α-cristobalite SiO2(101) with 4.9 single silanols per nm², band of the rock of CH3 bonded to C (the lower in wavenumber of 2 such; 2 modes per cell) at the reacting site after the step O-H* + Hf(MeCp)2Me(OMe) → O-Hf(MeCp)2Me* + MeOH, 1.6 nm² cell / GGA-PBEsol (remark: not checked against measurements; the product may have lower forms; rough, from few k-points) / IR band intensity per simulation cell (sum over both field directions parallel to the surface): 4.3 km/mol